B1WC gives a Hg substitutional on Zn (Hg_{Zn}) (site 1 of 2) in rhombohedral cadmium zinc sulfide (CdZn₂S₃) (R3m, #160) (substituted fraction x = 1/8) a calculated max. energy gap near EF of 2.305 eV and a calculated gap between the highest occupied and lowest unoccupied levels of 2.305 eV.
HSE06 predicts that the neutral Cu interstitial (Cuᵢ) in orthorhombic dicalcium plumbide (Pnma, #62) (24-atom supercell, Pb-rich conditions) (remark: doubtful: it includes the strain energy of another functional's geometry) has a formation energy of 1.38 eV.
HSE06 gives the (100) surface of Ca2Zn3 (Immm) (8.8 Å film) a work function Φ of 3.08 eV.
r²SCAN gives the (010) surface of Sc3P (Pnma) (12.4 Å film) a mean nearest-neighbour distance of 2.644 Å, a height difference between the highest and lowest nuclei in the film of 11.47 Å and a shortest interatomic distance d_min of 2.600 Å.